NbO8TaY2 (space group C2), biaxially strained by -2% in the (001) plane by DFT (PBEsol) → maximum first-shell bond length around yttrium 2.399 Å, out-of-plane strain ε_⊥ for the (001) orientation 1.836 %
AlN3ScY (space group C2/m), under 3 GPa pressure by DFT (PBE) → maximum first-shell bond length around yttrium 2.496 Å, ΔV/V_0 -1.706 %